First-principles data

Q: What does HSE06 hybrid DFT give for Sn6CuAu3Pd2 (110) (C2/m) (12.3 Å film)?
A: The calculated energy band gap is 0.0 eV.

Q: What does PET-OMat-S (machine-learned potential) give for RhIr2Fe (I4/mmm)?
A: The bulk elastic modulus is 164 GPa.